First-principles data

r²SCAN run on TiCoSi [P4/nmm], neutral Co-on-Ti antisite defect (Co_Ti), 24-site supercell, all Δμ = 0 relative to the elemental phases finished: E_f = 2.0 eV
PET-OMat-S (machine-learned potential) run on URuGa5 [P4/mmm], neutral vacancy on the Ru sublattice (V_Ru), 28-site supercell, all Δμ = 0 relative to the elemental phases finished: E_f = 1.7 eV
r²SCAN run on MgScPt4Si2 [Amm2], neutral Pt-on-Si antisite defect (Pt_Si) (6-fold site), 24-site supercell, all Δμ = 0 relative to the elemental phases finished: E_f = 2.1 eV
PET-OMat-S (machine-learned potential) run on W2IrCo [P4/mmm], neutral vacancy on the Co sublattice (V_Co), 32-site supercell, all Δμ = 0 relative to the elemental phases finished: E_f = 2.9 eV
vdW-DF3-opt2 run on In3Ga4AsSb6 [Cm], neutral In-on-Sb antisite (site 3 of 6), 42-atom cell, from the pure elements (remark: doubtful: it includes the strain energy of another functional's geometry) finished: E_f = 1.1 eV
PBEsol run on CaCu4In [F-43m], neutral vacancy on the Cu sublattice (V_Cu), 24-site supercell, all Δμ = 0 relative to the elemental phases finished: E_f = 1.1 eV
r²SCAN run on MgScSe2 [P-3m1], neutral native Se interstitial (Se_i), 36-site supercell, all Δμ = 0 relative to the elemental phases finished: E_f = 1.4 eV
r²SCAN run on InGaAl2P4 [Pmm2], neutral In-on-Ga antisite defect (In_Ga), 64-site supercell, all Δμ = 0 relative to the elemental phases finished: E_f = 0.4 eV
r²SCAN run on RbAg3Se2 [C2/m], neutral Ag-on-Rb antisite defect (Ag_Rb), 36-site supercell, all Δμ = 0 relative to the elemental phases finished: E_f = 3.1 eV
PET-OMat-S (machine-learned potential) run on Mn2RuC6N6 [P-31m], neutral Ru-on-Mn antisite defect (Ru_Mn), 30-site supercell, all Δμ = 0 relative to the elemental phases finished: E_f = 2.3 eV
HSE06 run on Ga6PAs5 [C2], neutral Cu in an interstitial position (Cu_i), 36-site supercell, all Δμ = 0 relative to the elemental phases (remark: doubtful: it includes the strain energy of another functional's geometry) finished: E_f = 2.4 eV
PET-MAD-S 1.6 (machine-learned potential) run on La8Bi3Te4Se [R-3m], neutral Se-on-Te antisite defect (Se_Te) (site 1 of 2), 32-site supercell, all Δμ = 0 relative to the elemental phases finished: E_f = -0.3 eV
r²SCAN run on RaHN [I4mm], neutral vacancy on the Ra sublattice (V_Ra), 24-site supercell, all Δμ = 0 relative to the elemental phases finished: E_f = 4.0 eV
r²SCAN run on Mn2IrCo2PtGa2 [P-4m2], neutral Ir-on-Co antisite defect (Ir_Co) (site 2 of 2), 32-site supercell, all Δμ = 0 relative to the elemental phases finished: E_f = -0.4 eV
PET-MAD-S 1.6 (machine-learned potential) run on GeSi2 [P-4m2], neutral Si vacancy (site 3 of 5), 48-atom cell, Si-rich finished: E_f = 3.3 eV
r²SCAN run on Pt5B2 [P-1], neutral vacancy on the B sublattice (V_B), 28-site supercell, μ_B at the B-rich limit finished: E_f = 0.9 eV
r²SCAN run on Rh2ZnIn5 [P4_2/m], neutral C in an interstitial position (C_i), 32-site supercell, all Δμ = 0 relative to the elemental phases finished: E_f = 3.2 eV
SG4 run on Sn3Ge3Si8 [P1], neutral Ge-on-Si antisite defect (Ge_Si) (site 2 of 8), 42-site supercell, all Δμ = 0 relative to the elemental phases (remark: doubtful: it includes the strain energy of another functional's geometry) finished: E_f = -0.1 eV
PET-MAD-S 1.6 (machine-learned potential) run on YZrAs [I4/mmm], neutral As-on-Y antisite defect (As_Y), 30-site supercell, all Δμ = 0 relative to the elemental phases finished: E_f = 2.2 eV
PET-OMAD-S (machine-learned potential) run on Sc2HfIr9 [P4/mmm], neutral vacancy on the Sc sublattice (V_Sc), 24-site supercell, all Δμ = 0 relative to the elemental phases finished: E_f = 5.1 eV
PBEsol run on Ti3V3C5N [P4/mmm], neutral vacancy on the C sublattice (v_C) (site 1 of 3), 48-site supercell, all Δμ = 0 relative to the elemental phases finished: E_f = 0.5 eV
SevenNet-0 (machine-learned potential) run on Ni2Ag2Cu2Al9 [P3m1], neutral vacancy on the Al sublattice (V_Al) (site 6 of 9), 45-site supercell, all Δμ = 0 relative to the elemental phases finished: E_f = 1.2 eV
r²SCAN run on TiV2MoO10 [P4], neutral vacancy on the vanadium sublattice (v_V), 28-site supercell, all Δμ = 0 relative to the elemental phases finished: E_f = 11.5 eV
PET-OMAD-S (machine-learned potential) run on Cd5HgSe4Te2 [Cm], neutral vacancy on the Se sublattice (V_Se) (site 1 of 4), 36-site supercell, all Δμ = 0 relative to the elemental phases finished: E_f = 2.4 eV
PBEsol run on Zn8S4Se3Te [Pmm2], neutral vacancy on the Se sublattice (V_Se) (site 1 of 2), 32-site supercell, all Δμ = 0 relative to the elemental phases finished: E_f = 3.3 eV
HSE06 run on LiCa4B3N6 [Im-3m], neutral H in an interstitial position (H_i), 28-site supercell, all Δμ = 0 relative to the elemental phases (remark: doubtful: it includes the strain energy of another functional's geometry) finished: E_f = 1.8 eV
HSE06 run on BaPt4In6 [P-6m2], neutral In-on-Pt antisite defect (In_Pt) (8-fold site), 33-site supercell, all Δμ = 0 relative to the elemental phases (remark: doubtful: it includes the strain energy of another functional's geometry) finished: E_f = 1.3 eV
r²SCAN run on Nb4InSiC2 [P-6m2], neutral Si-on-In antisite defect (Si_In), 32-site supercell, all Δμ = 0 relative to the elemental phases finished: E_f = 0.4 eV
PET-OMat-S (machine-learned potential) run on Ca3AuIn3Ge2 [P31m], neutral B interstitial, 27-atom cell, from the pure elements finished: E_f = 2.8 eV
SCAN+rVV10 run on MgCd5S2Te4 [Cm], neutral vacancy on the S sublattice (V_S) (next to 2 Cd and 2 Mg), 24-site supercell, all Δμ = 0 relative to the elemental phases (remark: doubtful: it includes the strain energy of another functional's geometry) finished: E_f = 3.5 eV
optB88-vdW run on Sn4PtS9Se [P3m1], neutral Sn-on-S antisite (site 5 of 9), 45-atom cell, from the pure elements (remark: doubtful: it includes the strain energy of another functional's geometry) finished: E_f = 1.4 eV
PBEsol run on Sc3CoCu2 [Cmmm], neutral vacancy on the Sc sublattice (V_Sc) (14-fold site), 24-site supercell, all Δμ = 0 relative to the elemental phases finished: E_f = 2.0 eV